Calculated properties

| Compound | System | Theory | Remark | Result |
|---|---|---|---|---|
| gaseous NH2SiH2OSiH2OSiH2OSiH2OH | - | ωB97X-D3(BJ) | - | dipole moment 2.66 D |
| oxygen–lutetium neutral-atom pair in isolation | lowest-lying state found, taken as positive with the positive pole at Lu | scalar-relativistic r2SCAN | - | dipole moment (0.2 Å apart) 1.00 D; dipole moment (0.25 Å apart) 1.07 D; dipole moment (0.3 Å apart) 0.84 D; dipole moment (0.35 Å apart) -0.26 D; dipole moment (0.4 Å apart) -1.54 D; dipole moment (0.45 Å apart) -1.07 D |
| vanadium–strontium neutral-atom pair in isolation | lowest-lying state found, taken as positive with the positive pole at Sr | scalar-relativistic r2SCAN | - | dipole moment (0.25 Å apart) 0.95 D; dipole moment (0.3 Å apart) 1.64 D; dipole moment (0.35 Å apart) 1.74 D; dipole moment (0.4 Å apart) 1.69 D; dipole moment (0.45 Å apart) 0.53 D; dipole moment (0.5 Å apart) -1.11 D |
| gaseous MoEt5 | - | PBE0-D3(BJ) | - | dipole moment 1.45 D; HOMO energy -5.39 eV; computed HOMO-LUMO gap 4.21 eV; zero-point energy 851.6 kJ/mol; standard entropy at 298 K 561 J/(mol K); harmonic wavenumber of the strongest infrared band 3027 cm-1 |
| gaseous Zr(MeCp)(OtBu)3 | - | PBE0-D3(BJ) | - | dipole moment 0.37 D; HOMO energy -6.45 eV; computed HOMO-LUMO gap 6.16 eV; zero-point energy 1280.6 kJ/mol; standard entropy at 298 K 779 J/(mol K); harmonic wavenumber of the strongest infrared band 1226 cm-1 |
| gaseous MoH(CH3O)Cl4 | - | ωB97X-D3(BJ) | - | dipole moment 2.96 D |
| gaseous MoO2Cl2(NHMe2) | name: dichloro(dimethylamine)dioxomolybdenum | ωB97M-V without VV10//ωB97X-D3(BJ) | - | dipole moment 5.93 D |
| gaseous Br2 | - | PBE0-D3(BJ) | - | dipole moment 0.00 D; HOMO energy -8.07 eV; computed HOMO-LUMO gap 4.53 eV; zero-point energy 2.0 kJ/mol; standard entropy at 298 K 245 J/(mol K) |
| gaseous TeMe(NEtMe) | - | PBE0-D3(BJ) | - | dipole moment 1.52 D; HOMO energy -5.81 eV; computed HOMO-LUMO gap 5.14 eV; zero-point energy 384.8 kJ/mol; standard entropy at 298 K 403 J/(mol K); harmonic wavenumber of the strongest infrared band 2966 cm-1 |
| chlorine–scandium neutral-atom pair in isolation | lowest-lying state found, taken as positive with the positive pole at Sc | scalar-relativistic r2SCAN | - | dipole moment (0.45 Å apart) 6.50 D; dipole moment (0.5 Å apart) 0.65 D; dipole moment (0.6 Å apart) 1.98 D; dipole moment (0.7 Å apart) 1.37 D; dipole moment (0.8 Å apart) 1.17 D; dipole moment (0.9 Å apart) 1.24 D |
| gaseous WPhCl5 | - | PBE0-D3(BJ) | - | dipole moment 3.22 D; HOMO energy -7.64 eV; computed HOMO-LUMO gap 2.94 eV; zero-point energy 254.7 kJ/mol; standard entropy at 298 K 515 J/(mol K); harmonic wavenumber of the strongest infrared band 372 cm-1 |
| gaseous CuCp(NCMe) | NCMe: acetonitrile | PBE0-D3(BJ) | - | dipole moment 7.48 D; HOMO energy -5.16 eV; computed HOMO-LUMO gap 4.50 eV; zero-point energy 340.9 kJ/mol; standard entropy at 298 K 401 J/(mol K); harmonic wavenumber of the strongest infrared band 780 cm-1 |
| gaseous PbCl3 | - | PBE0-D3(BJ) | - | dipole moment 2.45 D; HOMO energy -8.20 eV; computed HOMO-LUMO gap 2.27 eV; zero-point energy 6.7 kJ/mol; standard entropy at 298 K 360 J/(mol K); harmonic wavenumber of the strongest infrared band 303 cm-1 |
| gaseous MoH5 | name: molybdenum pentahydride | ωB97M-V without VV10//ωB97X-D3(BJ) | - | dipole moment 1.18 D |
| gaseous TiCp(OMe)3 | - | PBE0-D3(BJ) | - | dipole moment 1.84 D; HOMO energy -6.84 eV; computed HOMO-LUMO gap 6.23 eV; zero-point energy 551.2 kJ/mol; standard entropy at 298 K 526 J/(mol K); harmonic wavenumber of the strongest infrared band 1200 cm-1 |
| gaseous AlC8ClH19N, the monomer of Al2(NEt2)2(tBu)2Cl2 | from the crystal with space group P-1, 1 formula unit per primitive cell, hypothetical packing copied from the Ga analogue | rev-vdW-DF2 | - | dipole moment 2.26 D; lowest harmonic wavenumber 30 cm-1 |
| gaseous [W(OEt)5]2 | - | PBE0-D3(BJ) | a ground state's spin is unsure | dipole moment 0.05 D; HOMO energy -4.64 eV; computed HOMO-LUMO gap 3.29 eV; zero-point energy 1857.4 kJ/mol; standard entropy at 298 K 1109 J/(mol K); harmonic wavenumber of the strongest infrared band 1153 cm-1 |
| lithium–rhenium neutral-atom pair in isolation | lowest-lying state found, taken as positive with the positive pole at Re | scalar-relativistic r2SCAN | - | dipole moment (0.4 Å apart) 1.03 D; dipole moment (0.45 Å apart) 1.20 D; dipole moment (0.5 Å apart) 1.43 D; dipole moment (0.6 Å apart) 1.79 D; dipole moment (0.7 Å apart) 1.89 D; dipole moment (0.8 Å apart) 1.86 D |
| gaseous Si(NHMe)4 | - | PBE0-D3(BJ) | - | dipole moment 0.00 D; HOMO energy -5.98 eV; computed HOMO-LUMO gap 5.73 eV; zero-point energy 579.1 kJ/mol; standard entropy at 298 K 475 J/(mol K); harmonic wavenumber of the strongest infrared band 3001 cm-1 |
| gaseous Al(C14H28NSi3)(Et)2 (C14H28NSi3 has SMILES C[Si](C)(C)[C-]([Si](C)(C)C)[Si](C)(C)c1ccccn1) | from the crystal with space group P-1, 2 formula units per primitive cell | rev-vdW-DF2 | - | dipole moment 5.50 D; mean Al-N bond length 2.025 Å; mean Al-C bond length 2.019 Å |
| gaseous TaEt2 | - | PBE0-D3(BJ) | - | dipole moment 0.59 D; HOMO energy -4.90 eV; computed HOMO-LUMO gap 3.23 eV; zero-point energy 324.2 kJ/mol; standard entropy at 298 K 393 J/(mol K); harmonic wavenumber of the strongest infrared band 3042 cm-1 |
| an isolated pair of neutral Ne and Ir atoms | lowest electronic state found, positive if the Ir end is positive | scalar-relativistic r2SCAN | - | dipole moment (2 Å apart) -2.01 D; dipole moment (2.2 Å apart) -1.45 D; dipole moment (2.4 Å apart) -1.01 D; dipole moment (2.6 Å apart) -0.68 D; dipole moment (2.8 Å apart) -0.45 D |
| selenium–ruthenium neutral-atom pair in isolation | lowest-lying state found, taken as positive with the positive pole at Ru | scalar-relativistic r2SCAN | - | dipole moment (0.3 Å apart) -0.66 D; dipole moment (0.35 Å apart) -1.97 D; dipole moment (0.4 Å apart) -0.93 D; dipole moment (0.45 Å apart) 2.22 D; dipole moment (0.5 Å apart) -2.30 D; dipole moment (0.6 Å apart) -2.18 D |
| gaseous SiH2(OH)2 | name: dihydroxysilane | ωB97M-V without VV10//ωB97X-D3(BJ) | - | dipole moment 0.96 D |
| helium–iodine neutral-atom pair in isolation | lowest-lying state found, taken as positive with the positive pole at I | scalar-relativistic r2SCAN | - | dipole moment (0.8 Å apart) 2.01 D; dipole moment (0.9 Å apart) 1.19 D; dipole moment (1 Å apart) -0.08 D; dipole moment (1.1 Å apart) -1.58 D; dipole moment (1.2 Å apart) -2.33 D; dipole moment (1.3 Å apart) -2.33 D |
| beryllium–neon neutral-atom pair in isolation | lowest-lying state found, taken as positive with the positive pole at Ne | scalar-relativistic r2SCAN | - | dipole moment (0.6 Å apart) 3.94 D; dipole moment (0.7 Å apart) 3.95 D; dipole moment (0.8 Å apart) 3.97 D; dipole moment (0.9 Å apart) 3.99 D; dipole moment (1 Å apart) 4.01 D; dipole moment (1.1 Å apart) 4.00 D |
| gaseous [B(OMe)3]2 | - | PBE0-D3(BJ) | - | dipole moment 0.00 D; HOMO energy -8.06 eV; computed HOMO-LUMO gap 7.94 eV; zero-point energy 704.1 kJ/mol; standard entropy at 298 K 601 J/(mol K); harmonic wavenumber of the strongest infrared band 1406 cm-1 |
| gaseous Fe(CO)4(CNMe) | name: tetracarbonyl(methyl isocyanide)iron | ωB97M-V without VV10//ωB97X-D3(BJ) | - | dipole moment 5.67 D |
| gaseous CH3SiH2CH2SiH2OH | - | ωB97X-D3(BJ) | - | dipole moment 1.15 D |
| gaseous ZrBr | name: zirconium monobromide | ωB97M-V without VV10//ωB97X-D3(BJ) | a ground state's spin is unsure | dipole moment 4.21 D |
| gaseous Al(SiF2CH3)(CH3)2 | - | ωB97X-D3(BJ) | - | dipole moment 2.72 D |
| gaseous SiHMe3 | - | PBE0-D3(BJ) | - | dipole moment 0.59 D; HOMO energy -8.54 eV; computed HOMO-LUMO gap 8.36 eV; zero-point energy 311.5 kJ/mol; standard entropy at 298 K 331 J/(mol K); harmonic wavenumber of the strongest infrared band 911 cm-1 |